First-principles data

formula	system	method	remark	result
amorphous HfO2 with 6.7 F per nm²	reaction [C2H6N]* + MoCl5 → Cl* + [C2H6N]MoCl4 at a full inhibitor layer of (dimethylamino)trimethylsilane (bound by SiMe3(NMe2) + F* → C2H6N* + SiC3H9F; 2.5 per nm²), 1.19 nm² cell	HSE06-D3(BJ)//r²SCAN+rVV10	not checked against measurements; one patch of a glass that a learned potential made; other bonds change too; the slab has a lower form	reaction energy (from the separated reactants to the separated products) -1.01 eV
amorphous SiO2 with 4.1 OH per nm²	reaction O-[C3H9Si]* + Co(iPr-amd)2 → O-Co(iPr-amd)* + [C3H9Si]iPr-amd (Co(iPr-amd)2 = bis(N,N'-diisopropylacetamidinato)cobalt) at a full inhibitor layer of (dimethylamino)trimethylsilane (bound by SiMe3(NMe2) + H* → SiC3H9* + C2H7N; 2.8 per nm²), less one molecule per cell,, 1.45 nm² cell	ωB97M-V//r²SCAN+rVV10	not checked against measurements; one patch of a glass that a learned potential made; the slab has a lower form	reaction energy (from the separated reactants to the adsorbed products) 1.15 eV
O-covered TiN(111) (1 ML O in the sites the next N layer would occupy), 1/3 of the O carrying H	reaction Ru(PhEt)(Et-chd) → Ru(PhEt)* + Et-chd (with further changes of bonds; Ru(PhEt)(Et-chd) = (1-ethyl-1,4-cyclohexadiene)(ethylbenzene)ruthenium), 0.93 nm² supercell	RPBE//r²SCAN+rVV10	not checked against measurements; other bonds change too	reaction energy (from the separated reactants to the separated products) 1.06 eV
clean ruthenium (0001) surface	reaction [C6H6N]* + Hf(MeCp)2Me2 → Me* + [C6H6N]Hf(MeCp)2Me* (Hf(MeCp)2Me2 = dimethylbis(methylcyclopentadienyl)hafnium) at a full inhibitor layer of aniline (bound by aniline → C6H6N* + ½ H2; 1.9 per nm²), 1.57 nm² supercell	rev-vdW-DF2//r²SCAN+rVV10	not checked against measurements	reaction energy (from the separated reactants to the adsorbed products) -1.36 eV